DFT results

formula  symmetry  theory  remark  top optical phonon [cm-1]
intermetallic LiZrIrSn  F-43m, #216  HSE06  without LO-TO splitting  387
Lu3PtAu2  P4/mmm  MACE-MPA-0 (machine-learned potential)  without LO-TO splitting  96
B₃AlP₃As  Pmm2, #25  GFN1-xTB (tight binding)  without LO-TO splitting  710
CdHg₃MgTe₅ (cadmium mercury magnesium telluride)  R3m, #160  MACE-MPA-0+D3(BJ) (machine-learned potential)  without LO-TO splitting  248
IrCoSi  P4/nmm  PBEsol  without LO-TO splitting  458
MgIr2O6  P42/mnm  MACE-MPA-0 (machine-learned potential)  without LO-TO splitting  650
Co2NiCu5  C2/m  EAM (force field)  without LO-TO splitting  283
RbCs₅As₂ (rubidium cesium arsenide)  P3m1, #156  r2SCAN  without LO-TO splitting  95